Calculated properties

Within DFT-r2SCAN, Sr<sub>6</sub>Hg<sub>4</sub>SnGe<sub>3</sub> in No. 5 is found to have a density of states within about 0.4 eV of the Fermi level of 0.534 states/eV per atom. Within DFT-HSE06, the point defect Sb<sub>Pt</sub> (site 1 of 2) in Pt<sub>3</sub>Al in No. 140 (1 out of 24) is found to have a density of states within about 0.4 eV of the Fermi level of 0.313 states/eV per atom.